First-principles data

## adlayer of TiCp on Al-terminated Al3Ti(110), in-plane cell area 1.4 nm²
rev-vdW-DF2 results
work function Φ at 0.7 nm⁻²: 4.09 eV
average net Bader charge on each adsorbate at 0.7 nm^-2: 0.56 e
work function Φ at 2.1 nm⁻²: 3.91 eV
average net Bader charge on each adsorbate at 2.1 nm^-2: 0.42 e
work function Φ at 2.9 nm⁻²: 3.87 eV
average net Bader charge on each adsorbate at 2.9 nm^-2: 0.38 e

## Mo2N in I41/amd, free-standing [100] nanowire (d = 0.57 nm), modeled as a periodic Mo6N3 cell of 9 atoms
PBEsol on rescaled r2SCAN geometries results
remark: this method missed its lab check on elements' work functions; partly reconstructed from the ideal cut; counted from a Fermi level inside its gap
WF: 3.99 eV